DFT-PBEsol gives orthorhombic In3P2Sb [Imm2, no. 44] a lattice constant a of 4.290 Å, a b lattice parameter of 12.88 Å, a unit-cell parameter c of 6.073 Å, a volumetric mass density of 5.226 g/cm³, a ⟨d_NN⟩ of 2.583 Å and a minimum atomic pair distance r_min of 2.546 Å.

DFT-PBE predicts that monoclinic PbSnSi4C5Ge [Cm, no. 8] (remark: doubtful: it includes the strain energy of another functional's geometry) has a ΔH_mix relative to Sn2Si4C5Ge (Cm) and Pb2Si4C5Ge (Cm) of 7.133 meV atom⁻¹.

DFT-PBEsol gives the (010) surface of monoclinic VTaO5 [P2_1/m, no. 11] (film thickness 3.7 Å) a VBM depth below vacuum of 6.88 eV.

DFT-PBE predicts that a substitutional Sb impurity at the Se site (Sb_Se) (next to 3 Cd and 1 Hg) in trigonal ordered Cd0.5Hg0.5Se [P3m1, no. 156] (1 in every 18 substituted) has a calculated E_LUMO − E_HOMO of 0.000 eV.

revPBE+D3 predicts that a neutral vacancy on the P sublattice (V_P) in trigonal Al3PAs2 [P3m1, no. 156] (vs. pure elements, 54 atoms/cell) (remark: doubtful: it includes the strain energy of another functional's geometry) has an E_form of 4.43 eV.

revPBE predicts that the (10-10) surface of trigonal lutetium trifluoride [P-3m1, no. 164] (film thickness 10.1 Å) has a VBM depth below vacuum of 8.49 eV.

DFT (r2SCAN) gives a neutral Y-on-Nb antisite in fergusonite YNbO4 [C2/c] (24-atom cell) an average outward displacement of the defect's nearest neighbors of 0.284 Å and a maximum displacement of a host atom from its unrelaxed position of 0.353 Å.

DFT-PBE predicts that BaPd2SbBi [Pmm2] has a V/N of 26.1 Å3/atom.

DFT-PBEsol predicts that the (100) surface of CrFeAs [P4/nmm] (3.6 Å film) has an average DOS within approximately ±0.2 eV of the Fermi level of 0.727 states/eV per atom, a spin polarization near E_F of -8.60 % and a highest spin magnetic moment among all atomic sites of 2.345 μB.

DFT-PBEsol gives a substitutional Sb impurity at the W site (Sb_W) in a sheet of WSeTe (1 in every 12 substituted) (remark: doubtful) a total magnetic moment per cell of 1 μB.

MACE-MPA-0 (machine-learned potential) gives EuPtAl2Ga [Fmm2] a V/N of 20.0 Å3/atom.

DFT-PBE gives the (100) surface of orthorhombic NiYSi3 [Cmmm, no. 65] (film thickness 5.8 Å) a work function of 4.32 eV.